Relaxed structures from a DFT study of a free-standing (110) film of 4 cation layers cut from non-polar orthorhombic (Pbcn) Hf0.5Zr0.5O2; indexed on a 5.0 × 5.7 × 5.2 Å cell, Hf and Zr in alternate planes, with 2 H2O taken up on each face per 39 Å² cell

They can include metastable forms, forms that only their symmetry keeps from distorting, and reference structures, such as a clean host or a free molecule. Many lattices were held, and may come from another functional. Learned potentials proposed many of the starting structures, and made any amorphous part.

A film (8 H, 8 Hf, 36 O and 8 Zr atoms), relaxed in r2SCAN+rVV10:
60
Lattice="5.2071 0 0 -0.0573 7.5441 0 0 0 31" pbc="T T F"
H 2.196 1.842 6.985
H 0.122 5.617 7.071
O 2.843 2.362 7.464
O 4.611 6.123 7.459
H 0.104 0.156 8.007
H 2.119 3.898 8.018
O 1.992 4.657 8.634
O 0.192 0.895 8.652
Hf 3.693 1.947 9.217
Zr 3.699 5.733 9.201
O 4.59 3.761 9.427
O 2.753 7.543 9.424
O 2.02 2.337 10.374
O 0.181 6.117 10.372
Hf 1.133 0.377 10.579
Zr 1.056 4.129 10.607
O 4.659 1.471 11.116
O 2.746 5.236 11.133
O 2.011 0.338 12.4
O 0.118 4.109 12.418
Zr 3.694 1.452 12.926
Hf 3.645 5.204 12.95
O 2.732 3.247 13.172
O 4.548 7.009 13.165
O 0.164 1.821 14.104
O 1.971 5.582 14.103
Hf 1.051 3.631 14.322
Zr 1.025 7.385 14.334
O 2.77 0.946 14.859
O 4.575 4.719 14.854
O 1.939 3.598 16.142
O 0.079 7.371 16.148
Hf 3.659 0.913 16.679
Zr 3.627 4.702 16.667
O 4.546 2.724 16.899
O 2.684 6.507 16.899
O 1.979 1.298 17.83
O 0.105 5.079 17.836
Zr 1.016 3.092 18.077
Hf 1.007 6.884 18.051
O 4.593 0.437 18.584
O 2.698 4.208 18.601
O 0.049 3.077 19.886
O 1.905 6.856 19.868
Zr 3.651 0.419 20.394
Hf 3.574 4.171 20.423
O 2.687 2.211 20.627
O 4.469 5.975 20.63
O 0.117 0.788 21.575
O 1.898 4.55 21.577
Hf 1.015 2.601 21.785
Zr 0.951 6.36 21.8
O 4.516 3.654 22.35
O 2.658 7.437 22.366
H 2.589 0.651 22.983
H 4.604 4.394 22.994
O 1.864 2.188 23.538
O 0.039 5.97 23.542
H 4.528 6.478 23.929
H 2.513 2.708 24.015

A film (8 H, 8 Hf, 36 O and 8 Zr atoms), relaxed in r2SCAN+rVV10:
60
Lattice="5.2071 0 0 -0.0573 7.5441 0 0 0 31" pbc="T T F"
H 2.212 1.831 6.995
H 0.122 5.618 7.005
O 2.877 2.352 7.449
O 4.632 6.122 7.432
H 0.145 0.15 7.989
H 2.158 3.889 8.002
O 0.238 0.889 8.633
O 2.034 4.646 8.621
Hf 3.736 1.938 9.199
Zr 3.741 5.722 9.182
O 4.633 3.752 9.408
O 2.798 7.534 9.409
O 2.065 2.329 10.357
O 0.224 6.109 10.352
Hf 1.177 0.368 10.562
Zr 1.1 4.12 10.591
O 4.704 1.464 11.099
O 2.789 5.228 11.117
O 2.055 0.333 12.384
O 0.16 4.104 12.402
Zr 3.738 1.448 12.908
Hf 3.688 5.199 12.935
O 4.592 7.004 13.148
O 2.774 3.241 13.156
O 0.209 1.816 14.086
O 2.011 5.577 14.086
Hf 1.095 3.627 14.308
Zr 1.07 7.381 14.318
O 2.817 0.939 14.845
O 4.615 4.712 14.839
O 1.983 3.593 16.128
O 0.125 7.364 16.134
Hf 3.704 0.905 16.665
Zr 3.673 4.695 16.655
O 4.59 2.716 16.886
O 2.73 6.499 16.887
O 2.024 1.291 17.815
O 0.151 5.072 17.823
Hf 1.053 6.878 18.039
Zr 1.061 3.085 18.063
O 4.637 0.427 18.571
O 2.745 4.198 18.589
O 0.097 3.066 19.873
O 1.952 6.847 19.856
Zr 3.7 0.409 20.383
Hf 3.623 4.16 20.411
O 2.737 2.2 20.617
O 4.517 5.964 20.62
O 0.167 0.777 21.563
O 1.946 4.539 21.565
Hf 1.064 2.591 21.773
Zr 1.001 6.35 21.79
O 4.564 3.642 22.338
O 2.707 7.425 22.355
H 2.639 0.639 22.973
H 4.652 4.38 22.983
O 1.913 2.176 23.527
O 0.094 5.956 23.534
H 4.589 6.463 23.933
H 2.561 2.697 24.005

A film (8 H, 8 Hf, 36 O and 8 Zr atoms), relaxed in r2SCAN+rVV10:
60
Lattice="5.2071 0 0 -0.0573 7.5441 0 0 0 31.1" pbc="T T F"
H 4.925 6.647 7.011
H 2.527 2.896 7.096
O 2.727 2.063 7.53
O 4.718 5.844 7.496
H 0.991 1.323 8.1
H 1.242 5.079 8.102
O 0.301 0.972 8.701
O 1.936 4.721 8.691
Zr 3.735 5.704 9.229
Hf 3.716 1.919 9.251
O 4.578 3.747 9.482
O 2.818 7.525 9.487
O 0.177 6.121 10.434
O 2.081 2.336 10.452
Hf 1.169 0.358 10.634
Zr 1.081 4.109 10.662
O 4.693 1.433 11.163
O 2.763 5.203 11.18
O 2.041 0.322 12.451
O 0.138 4.097 12.463
Zr 3.721 1.443 12.969
Hf 3.666 5.195 12.997
O 2.758 3.235 13.233
O 4.57 6.997 13.224
O 0.191 1.81 14.148
O 1.989 5.57 14.151
Hf 1.075 3.621 14.376
Zr 1.048 7.376 14.389
O 2.798 0.932 14.909
O 4.593 4.703 14.903
O 1.956 3.583 16.196
O 0.103 7.357 16.202
Hf 3.678 0.895 16.729
Zr 3.648 4.684 16.716
O 4.562 2.706 16.957
O 2.707 6.49 16.954
O 1.996 1.281 17.872
O 0.126 5.063 17.88
Zr 1.033 3.072 18.136
Hf 1.03 6.865 18.107
O 4.616 0.419 18.641
O 2.712 4.195 18.654
O 0.057 3.083 19.942
O 1.932 6.859 19.924
Zr 3.67 0.41 20.442
Hf 3.582 4.159 20.471
O 2.669 2.182 20.653
O 4.517 5.94 20.67
O 0.173 0.771 21.621
O 1.875 4.536 21.617
Hf 1.035 2.599 21.855
Zr 0.958 6.359 21.872
O 4.449 3.544 22.406
O 2.758 7.341 22.412
H 3.76 3.191 23.006
H 3.451 6.981 23.001
O 2.02 2.45 23.577
O -0.023 6.215 23.606
H 2.22 1.616 24.009
H 4.977 5.411 24.089
